{"formula": "AlH(CH3)I on the mixed aluminum/scandium-terminated Al3Sc (111) surface", "xc": "rev-vdW-DF2", "remark": "some starts fell apart, so it may be short-lived", "shortest bond from adsorbate Al to surface Al [Å]": 2.62, "shortest bond from adsorbate Al to surface Sc [Å]": 2.87, "shortest bond from adsorbate H to surface Al [Å]": 1.85, "shortest bond from adsorbate H to surface Sc [Å]": 2.10, "shortest bond from adsorbate I to surface Sc [Å]": 3.09, "Al-C bond length within the adsorbate [Å]": 1.96}
{"formula": "Al(CH3CH(CH2)CH3)(acac) adsorbed on Al-terminated θ-CuAl2(001)", "case": "acac: acetylacetonate", "xc": "rev-vdW-DF2", "shortest bond from adsorbate Al to surface Al [Å]": 2.67, "shortest bond from adsorbate C to surface Al [Å]": 2.17, "shortest bond from adsorbate O to surface Al [Å]": 1.87, "Al-C bond length within the adsorbate [Å]": 1.97, "longest C-C bond length within the adsorbate [Å]": 1.54, "longest Al-O bond length within the adsorbate [Å]": 1.86}
{"formula": "Al(Me-amd) adsorbed on Al-terminated RuAl(100)", "case": "Me-amd: N,N'-dimethylacetamidinate", "xc": "rev-vdW-DF2", "shortest bond from adsorbate Al to surface Al [Å]": 2.53, "shortest bond from adsorbate N to surface Al [Å]": 2.05, "shortest bond from adsorbate C to surface Al [Å]": 2.04, "Al-N bond length within the adsorbate [Å]": 1.96, "longest C-N bond length within the adsorbate [Å]": 1.55, "Al-C bond length within the adsorbate [Å]": 2.50}